First-principles data

Formula; Symmetry; Method; Hill-averaged shear modulus GH [GPa]; Hill-averaged Young's modulus [GPa]; Elastic stiffness c11 [GPa]; Elastic stiffness c12 [GPa]; Elastic stiffness c13 [GPa]; Elastic stiffness c33 [GPa]
Ru3Nb2Y; P4/mmm; PET-OMAD-S (machine-learned potential); 65.47; 173.2; 304.0; 111.0; 104.5; 232.5